harmonic transition-state theory on r2SCAN+rVV10//rev-vdW-DF2 predicts that splitting of chemisorbed HCl into chlorine and hydrogen adatoms on Mo(321) pre-covered by chlorine at 9.0 atoms/nm² (surface cell area 1.11 nm²) (remark: the same calculation in rev-vdW-DF2 missed its lab check on clean surfaces' barriers; the layer rearranges into a higher form than its reference, and a lower one may exist; the saddle is mainly another motion than the bond's breaking) has a log10 kf(200 °C) in s⁻¹ of 6.7, a log10 kf(300 °C) in s⁻¹ of 7.7, a log10 kf(400 °C) in s⁻¹ of 8.4, a log10 of the reverse reaction rate per site in s⁻¹ at unit coverages and 300 °C of -2.9 and a decadic logarithm of the reactive sticking coefficient at 300 °C in the absence of blocking by the layer of -4.5.
harmonic transition-state theory on RPBE//rev-vdW-DF2 gives the dissociation step *CCHCHCCHC → *CCHCHC + *CHC on the (0001) facet of Ru a log10 kf(200 °C) in s⁻¹ of 2.1, a log10 kf(300 °C) in s⁻¹ of 4.1, a log10 kf(400 °C) in s⁻¹ of 5.6 and a log10 of the reverse reaction rate per site in s⁻¹ at unit coverages and 300 °C of 2.6.
harmonic transition-state theory on rev-vdW-DF2 gives the transfer of one acetylacetonate ligand from adsorbed Ir(acac)3 to the Ir(111) surface to leave adsorbed Ir(acac)2 (acac: acetylacetonate) (remark: this method missed its lab check on barriers; the barrier may be far too high, as the path may not begin at the reactant's lowest pose; DFT didn't follow the whole path) a log10 kf(200 °C) in s⁻¹ of -1.0, a log10 kf(300 °C) in s⁻¹ of 1.7, a log10 kf(400 °C) in s⁻¹ of 3.5, a log10 of the reverse reaction rate per site in s⁻¹ at unit coverages and 300 °C of -7.5 and a log10 of the reaction probability per incident gas molecule at 300 °C of -1.3.
harmonic transition-state theory on rev-vdW-DF2 predicts that the elementary step CH2C(CH)OH* + * → CH2C(CH)O* + H* on Rh(111) (remark: this method missed its lab check on barriers) has a log10 kf(200 °C) in s⁻¹ of 5.6, a log10 kf(300 °C) in s⁻¹ of 6.8, a log10 kf(400 °C) in s⁻¹ of 7.7 and a log10 of the reverse reaction rate per site in s⁻¹ at unit coverages and 300 °C of 7.2.